LAK on r2SCAN geometries gives an In atom (bonded to 6 O; 3.33 Å from the defect) at interstitial H (charge -1; as a hydroxyl; nearest metals Zn at 2.4 Å, Ga at 2.4 Å, Zn at 2.7 Å, In at 3.1 Å and In at 3.3 Å) in am-InGaZnO₄ (remark: such values missed their lab check, which had only other elements; a learned potential made the glass; metals trap two of the electrons, and in HSE06 such forms are almost never as stable as charge +1; includes a lasting rearrangement of the glass) an indium-115 quadrupolar coupling C_Q of 87 MHz.